crystal; symmetry; theory; remark; enthalpy of mixing ΔH_mix from the I-42m end members SnGe2Si5 and PbGe2Si5 [meV/atom]
Ge4PbSi10Sn; Amm2, No. 38; B3LYP; doubtful: it includes the strain energy of another functional's geometry; 0.385